Computed values

According to r2SCAN-D4/SMD//B3LYP-D4, H₃PO₄-mediated Si–N bond cleavage in the SiF₃-NHSiH₃ cluster model of SiN_x in water (3 additional explicit water molecules, 1 M etchant, associative mechanism) (remark: this method missed its lab check) has a G(first intermediate, adduct) − G(separated reactants) at 25 °C of 4.6 kJ mol⁻¹.
According to r2SCAN-D4/SMD//B3LYP-D4, HF-mediated Si–N bond cleavage in the SiF₃-N(SiH₃)₂ cluster model of SiN_x in water (6 additional explicit water molecules, 1 M etchant, associative mechanism) (remark: this method missed its lab check) has a G(first intermediate, adduct) − G(separated reactants) at 25 °C of -16.9 kJ mol⁻¹, a G_rel(TS2) at 25 °C (Si–O bond making, isolated reactants = 0) of 15.5 kJ mol⁻¹, a relative Gibbs energy of the adduct INT2 (25 °C, separated reactants as zero) of 8.1 kJ mol⁻¹, a Gibbs free energy change at 25 °C from the separated reactants to the third transition state (2 H transfers) of 2.9 kJ mol⁻¹, a Gibbs free energy of the third intermediate (adduct) relative to the separated reactants at 25 °C of -31.6 kJ mol⁻¹ and a TS4 Gibbs energy ΔG referenced to the separate reactants at 25 °C (transfer of hydrogen) of -28.6 kJ mol⁻¹.